Calculated properties

Compound, System, Functional, Remark, Result
amorphous In-Zn mixed oxide with a molar In-to-Zn ratio of 1:1, "In atom (bonded to 5 O at 2.08 to 2.25 Å), defect-free, quenched sample 5", r2SCAN with semicore states, "such values missed their lab check, which had only other elements; a learned potential made the glass", nuclear quadrupole interaction constant C_Q(¹¹⁵In) -266 MHz
amorphous In-Zn mixed oxide with a molar In-to-Zn ratio of 2:1, "In atom (neighbours O at 2.05, 2.11, 2.12, 2.20 and 2.33 Å; nearest metal Zn at 3.03 Å; 2.74 Å from the defect) at interstitial H (charge +1; as a hydroxyl; nearest metals In at 2.6 Å, In at 2.6 Å, In at 2.7 Å, Zn at 2.8 Å and Zn at 2.9 Å)", r2SCAN, "such values missed their lab check, which had only other elements; a learned potential made the glass", nuclear quadrupole interaction constant C_Q(¹¹⁵In) 284 MHz; EFG asymmetry parameter η 0.71